First-principles data

clean Ge(001)-2×1, band of the twist of BH2 bonded to two Ge (one mode per cell) at the reacting site after the step BH3(g) → BH2* + H* (at the two atoms of one dimer (bare Ge and bare Ge)), 2.6 nm² cell
functional: r2SCAN+rVV10
remark: other bonds also changed, which the equation doesn't show; the product may have lower forms
wave number (harmonic): 678 1/cm
harmonic wavenumber after deuteration (H → D): 486 1/cm

Ga1 In1 O4 Zn1 [#10], indium vacancy paired with substitutional nitrogen on the oxygen site, Ga and Zn ordered in rows, charge +1, C1 symmetry, local vibrational mode: the highest of 3 found about its light atoms
functional: HSE06 at r2SCAN's lattice
remark: its lab check passed, but had no case like this; the defect has a further local mode, which wasn't calculated
wave number within the harmonic approximation: 1079 1/cm

zinc-blende GaAs [F-43m], C on As's site next to Se on As's site, charge 0, Cs symmetry, local vibrational mode: the 2nd highest of 3
functional: r2SCAN
wave number within the harmonic approximation: 566 1/cm
harmonic wavenumber for a supercell of 64 lattice sites with single-k-point sampling: 574 1/cm
ω_harm (¹²C → ¹³C at the defect's C): 545 1/cm

wurtzite AlN [#186], hydrogen at an interstitial site paired with substitutional hafnium on the aluminum site, charge 0, Cs symmetry, local vibrational mode: the 3rd highest of 3
functional: r2SCAN
wave number within the harmonic approximation: 1289 1/cm
harmonic LVM frequency ω after D-for-H substitution at the defect: 949 1/cm

wurtzite GaN [P63mc], P on N's site next to interstitial Be, charge +2, Cs symmetry, local vibrational mode: the highest of 6
functional: PBEsol at r2SCAN's lattice
wave number within the harmonic approximation: 763 1/cm

hydroxylated monoclinic HfO2(-111), with 2.3 terminal OH and 2.3 bridging OH per nm², band of the rock of CH2 bonded to C and Si (mixed with the rock of CH2 bonded to two C; the lower in wavenumber of 2 such; one mode per cell) at the reacting site after the step O-H* + Si(nPr)Cl3 → O-Si(nPr)Cl2* + HCl, 1.3 nm² cell
functional: r2SCAN+rVV10
remark: such values missed their lab check in r2SCAN+rVV10; the product may have lower forms
wave number (harmonic): 713 1/cm

alpha-cristobalite SiO2 (101) surface carrying 4.9 × 10¹⁴ single silanols/cm², band of the Si-O stretch of OH bonded to Si (mixed with the motion of the slab's own bonds; 2 modes per cell) at the reacting site before the step O-HfI3* + NH3 → O-HfI2(NH2)* + HI (earlier: HfI4 binds at O-H and loses I as HI), cell covering 1.6 square nanometres
functional: rev-vdW-DF2
remark: such values missed their lab check in r2SCAN+rVV10
harmonic vibrational frequency (intensity-weighted average): 947 1/cm

otherwise H-passivated Si(001)-(2×1) surface, band of the Si-Cl stretch of Cl bonded to Si (one mode per cell) at the reacting site before the step Cl* + H* → HCl(g) (with both atoms from the first of two neighbouring top atoms that aren't dimerised (SiH-Cl and SiH-H); each site atom also has an outer H), cell covering 2.4 square nanometres
functional: rev-vdW-DF2
wave number (harmonic): 510 1/cm